Simulation summary

* MnPtCo4 (Cmmm): mBEEF net spin moment 1.89 μB per atom
* IrCo (Pm-3m): HSE06 (remark: not the ground state) net spin moment 1.74 μB per atom
* Cs2IrCl2Br4 (I4/mmm): r2SCAN+SOC (remark: doubtful) net spin moment 0.00 μB per atom
* Zn2CrS4 (Ama2): rev-vdW-DF2 net spin moment 0.29 μB per atom
* Co4Ni3Ir (P2/m): r²SCAN net spin moment 1.28 μB per atom
* Mg2Sc3MnS8 (R-3m): LDA+SOC (remark: doubtful: the smearing may have much effect on the result) net spin moment 0.29 μB per atom
* Cu2P2O7 (P21/c): PBEsol+U net spin moment 0.18 μB per atom
* HgIrF6 (R-3): HSE06 net spin moment 0.12 μB per atom
* Mn3GeTe4 (I-42m), fixed Cu3GeTe4 cell: HSE06 net spin moment 1.77 μB per atom
* GdPdSn2 (P4/nmm): WC net spin moment 1.80 μB per atom
* FeIr3 (Pm-3m), fixed UIr3 cell: rSCAN net spin moment 1.15 μB per atom
* langasite Ba3Fe3Si2TaO14, 120° spin configuration: HSE06 net spin moment 0.00 μB per atom
* Pr2O3 (P-3m1): PBEsol net spin moment 0.80 μB per atom
* CoFeBi2O8 (Cmmm): optPBE-vdW (remark: doubtful: the result may owe much to the strain of another method's geometry) net spin moment 0.35 μB per atom
* Ru2Ir9Co (P4/mmm), +2.4% (001) biaxial strain, out-of-plane dimension fixed: MS1 (remark: doubtful) net spin moment 0.14 μB per atom
* Ag2CoSnS4 (I-4), +1% biaxial strain in the (001) plane: HSEsol net spin moment 0.00 μB per atom